Calculated properties

Compound  System  Functional  Remark  Relative energy with respect to the bulk rutile phase (P42/mnm) [meV per cation]
free-standing (001)-cut slab of Pbca TiO$_2$ (brookite) containing 3 layers of metal atoms  indexed on a 9.2 × 5.4 × 5.1 Å cell, bare  one-shot HSE06 on r²SCAN+rVV10 orbitals and geometries  not checked against measurements; it may have no barrier to the lower form; these methods wrongly put other TiO2 phases below rutile; only metastable  570.9